orthorhombic CaNiPdGeSi (Pma2, No. 28), 2 + 2 superlattice by r2SCAN => average distance between Pd and its 4 nearest neighbours 2.496 Å